Calculated properties

r²SCAN+rVV10 predicts that a substrate-free HfO2 film with a thickness of 5 cation layers, cut parallel to the (111) plane of the polar Pca21 crystal (polar axis [001], (1×2) surface cell of 90 Å² with 1 × (F⁻ adsorbed on the P+ surface, F substituted for O on the P− surface)) (remark: not checked against measurements; includes the effect of the field from its faces' net charge) has an area-normalized excess energy ΔE/2A (average of both faces, relative to the crystal and free HF and H2O at 0 K) of 1.401 J m-2, a total energy referenced to the monoclinic (P21/c) bulk crystal and isolated HF and H2O at T = 0 K of 437.6 meV per cation and a reaction energy per pair of surface charges added to the bare film, consuming HF and releasing H2O (negative = favorable) of -4.060 eV.